| formula | theory | remark | result |
|---|---|---|---|
| the antiphase boundary on (1 1 0) with displacement vector 1/2[1 -1 0] in L12 Al3Li | RPBE | not checked against measurements | antiphase boundary energy 0.123 J/m² |
| Lu-rich antiphase boundary on (1 0 1) with displacement vector 1/2[1 -1 0] in L12 Al3Lu | PBEsol | not checked against measurements | antiphase boundary energy (at the chemical potential of elemental Al) 0.930 J/m² |
| the Ru-rich antiphase boundary on (1 1 1) with displacement vector 1/2[1 -1 1] in CsCl-type RuAl | RPBE | not checked against measurements | antiphase boundary energy (at the chemical potential of elemental Al) 1.959 J/m² |
| Mo-rich antiphase boundary on (0 0 1) with displacement vector 1/3[0 0 -1] in C11b MoSi2 | PBEsol | not checked against measurements | antiphase boundary energy (at the chemical potential of elemental Si) 2.744 J/m² |
| Ni-rich 1/2[1 1̄ 1](1 0 0) APB in CsCl-type NiAl | r2SCAN | not checked against measurements | antiphase boundary energy (at the chemical potential of elemental Al) 2.694 J/m² |